compound & space group & system & method & remark & defect formation energy [eV] \\
\hline
Ta$_2$Se$_3$S & P3m1 & neutral tantalum vacancy (next to 6 Se), 24-atom supercell, referenced to the pure elements & PET-OMAD-S (machine-learned potential) & doubtful: it includes the strain energy of another functional's geometry & 3.47 \\
Ga$_4$PAs$_2$Sb & Pm & neutral antimony antisite on the arsenic site (site 1 of 2), biaxially strained by -2.4% in the (001) plane (ordered-cell indices), supercell of 32 atoms, chemical potentials of the pure elements & SevenNet-0 (machine-learned potential) & - & 0.59 \\
Hf2Zr2C3N & R-3m & neutral N interstitial, 32-atom cell, from the pure elements & SevenNet-l3i5 (machine-learned potential) & - & 2.07 \\
SnSi7 & Cmm2 & neutral Si vacancy (site 3 of 5), 24-atom cell, Sn-rich & DFT-LDA & doubtful: it includes the strain energy of another functional's geometry & 3.55 \\
Ge2SSe & - & neutral Se vacancy in a sheet, 32-atom cell, from the pure elements & revPBE & doubtful: it includes the strain energy of another functional's geometry & 1.55 \\
Zr$_6$CN$_5$ & P2/m & neutral nitrogen vacancy (site 3 of 3), 24-atom supercell, referenced to the pure elements & GGA-PBEsol & - & 3.54 \\
Zn2Cd3S4Te & I-4m2 & neutral Zn vacancy, 30-atom cell, from the pure elements & GGA-PBEsol & - & 3.34 \\
chalcopyrite MgSnP$_2$ & - & neutral tin vacancy, 32-atom supercell, referenced to the pure elements & SevenNet-0 (machine-learned potential) & - & 3.79 \\
Sc$_7$InN$_8$ & C2/m & neutral nitrogen vacancy (site 3 of 3), 32-atom supercell, referenced to the pure elements & GGA-PBE & - & 2.52 \\
Li2TaNbO6 & R3 & neutral Li interstitial, 40-atom cell, from the pure elements & GGA-PBEsol & - & -0.57 \\
CrMo3C2N2 & P-6m2 & neutral N-on-C antisite, 32-atom cell, from the pure elements & PET-OMat-S (machine-learned potential) & - & -0.96 \\
Ta2Nb2TiC5 & Cm & neutral C vacancy (site 1 of 5), 30-atom cell, from the pure elements & GGA-PBE & - & 0.41 \\
VTaNbC3 & P3m1 & neutral Nb vacancy, 24-atom cell, from the pure elements & r2SCAN meta-GGA & - & 4.33 \\
barium aluminum tantalate (Ba$_2$AlTaO$_6$) & P4/mmm & neutral aluminum vacancy, 40-atom supercell, referenced to the pure elements & MACE-MPA-0 (machine-learned potential) & - & 8.50 \\
MgZn$_3$S$_4$ & P3m1 & neutral sulfur vacancy (site 1 of 4), 32-atom supercell at +1% equibiaxial strain parallel to (0001), pure elements as reservoirs & GGA-PBEsol & - & 3.78 \\
NbTaTi$_2$Si$_4$ & Pmmm & neutral tantalum vacancy, 32-atom supercell, referenced to the pure elements & r2SCAN meta-GGA & - & 1.90 \\
MgZnO$_2$ & R-3m & neutral interstitial hydrogen, 28-atom supercell, referenced to the pure elements & GGA-PBE & doubtful: it includes the strain energy of another functional's geometry & 3.07 \\
Ag$_7$Cu$_6$Al & Pm & neutral copper vacancy (site 6 of 6), 28-atom supercell, referenced to the pure elements & MACE-MPA-0 (machine-learned potential) & - & 0.59 \\
15R-ZnS & R3m & neutral S vacancy (site 3 of 5), 40-atom cell, S-rich & PET-MAD-S 1.6 (machine-learned potential) & - & 4.03 \\
MoSeTe & - & neutral tellurium vacancy in a sheet, 36-atom supercell, referenced to the pure elements & MACE-MPA-0 (machine-learned potential) & - & 1.75 \\
In$_2$Al$_2$BAs$_5$ & P1 & neutral indium vacancy (site 2 of 2), 30-atom supercell, referenced to the pure elements & rSCAN & doubtful: it includes the strain energy of another functional's geometry & 3.21 \\
Al$_3$GaO$_6$ & R3 & neutral oxygen vacancy (site 1 of 2), 40-atom supercell, referenced to the pure elements & GGA-PBEsol & - & 6.68 \\
In2Al2P3As & Amm2 & neutral As-on-Al antisite (next to 4 P), 32-atom cell, from the pure elements & r²SCAN+D3(BJ)-ATM & - & 2.96 \\
K$_2$MgZnF$_6$ & Fm-3m & neutral interstitial copper, 30-atom supercell, referenced to the pure elements & revPBE+D3 & doubtful: it includes the strain energy of another functional's geometry & 6.00 \\
SnGe$_9$ & Cm & neutral interstitial oxygen, tin-rich, 30 atoms/cell & GGA-PBEsol & - & -1.56 \\
CaMg4O5 & R-3m & neutral Ca-on-Mg antisite (site 2 of 2), 40-atom cell, from the pure elements & SevenNet-0 (machine-learned potential) & - & -0.02 \\
Sn$_3$Ge$_4$Si$_3$ & Cm & neutral germanium antisite on the silicon site (next to 1 Ge and 3 Si), 30-atom supercell, referenced to the pure elements & GGA-PBEsol & - & -0.12 \\
AgCuO & Cmme & neutral silver antisite on the copper site, 24-atom supercell, referenced to the pure elements & PBEsol+D3 & doubtful: it includes the strain energy of another functional's geometry & 0.40 \\
α-niobium hemicarbide & Pnma & neutral niobium vacancy (site 1 of 2), carbon-rich, 24 atoms/cell & GGA-PBE & doubtful: it includes the strain energy of another functional's geometry & 3.54 \\
MgCaZnO$_3$ & P3m1 & neutral zinc vacancy, 24-atom supercell, referenced to the pure elements & PW91 & - & 5.49 \\
SnSSe & P3m1 & neutral O interstitial, 24-atom cell, from the pure elements & MACE-MPA-0+D3(BJ) (machine-learned potential) & - & -0.65 \\
NbMo2 & P-3m1 & neutral Mo-on-Nb antisite, 27-atom cell, Mo-rich & r2SCAN meta-GGA & - & -0.14 \\